Simulation summary

r²SCAN+rVV10 run on MnTi2Ba3O9 (P-3m1, no. 164), neutral O-site vacancy (next to 2 Ti), 45-atom cell, from the pure elements finished: formation energy = 4.0 eV
DFT-LDA run on La4Te7 (Cmm2, no. 35), neutral La-site vacancy, 33-atom cell, La-rich (remark: doubtful: it includes the strain energy of another functional's geometry) finished: formation energy = 5.2 eV
MACE-MPA-0+D3(BJ) (machine-learned potential) run on RbAgPtF6 (P312), neutral Li interstitial, 27-atom cell, from the pure elements finished: formation energy = -3.0 eV
DFT (r2SCAN) run on Ni4ScAs2 (P42/mnm, no. 136), neutral As-site vacancy, 28-atom cell, from the pure elements finished: formation energy = 3.0 eV
r²SCAN+D3(BJ)-ATM run on Ti2SiN (P63/mmc, no. 194), neutral Ti-site vacancy, 32-atom cell, from the pure elements finished: formation energy = 3.3 eV
DFT (PBEsol) run on Ta3W2N5 (Amm2), neutral W vacancy (site 2 of 2), 50-atom cell, from the pure elements finished: formation energy = -1.5 eV
hybrid DFT (HSE06) run on RuYSi (P4/nmm, no. 129), neutral antisite Y on the Ru sublattice, 24-atom cell, from the pure elements (remark: doubtful: it includes the strain energy of another functional's geometry) finished: formation energy = 3.5 eV
hybrid DFT (HSE06) run on Ga4N3As (Pm, no. 6), neutral antisite Ga on the As sublattice, 32-atom cell, from the pure elements (remark: doubtful: it includes the strain energy of another functional's geometry) finished: formation energy = 0.9 eV
DFT (PBEsol) run on Fe2LuSi2 (I4/mmm, no. 139), neutral Si-site vacancy, 25-atom cell, from the pure elements finished: formation energy = 3.5 eV
HSE06+D3(BJ) run on Hf3TiS7Se (Cm), neutral S vacancy (site 6 of 7), 36-atom cell, from the pure elements (remark: doubtful: it includes the strain energy of another functional's geometry) finished: formation energy = 3.3 eV
DFT (r2SCAN) run on Ga6InAs4Sb3 (P1, no. 1), neutral As-site vacancy (site 4 of 4), 28-atom cell, from the pure elements (remark: doubtful) finished: formation energy = 2.8 eV
DFT-LDA run on Pt6AgIn (P4/mmm), neutral Pt-on-In antisite, 32-atom cell, from the pure elements (remark: doubtful: it includes the strain energy of another functional's geometry) finished: formation energy = 1.5 eV